DFT results

formula  symmetry  method  change of the mean refractive index with pressure [10⁻³ per GPa]  largest stress-optic coefficient [per TPa]  largest acousto-optic figure of merit for longitudinal sound [10⁻¹⁵ s³/kg]  largest Brillouin figure n⁷p²/ρv [10⁻⁹ m² s/kg]
SrAlSiN3  Cc, monoclinic  r2SCAN+rVV10  -0.41  3.65  0.41  48.0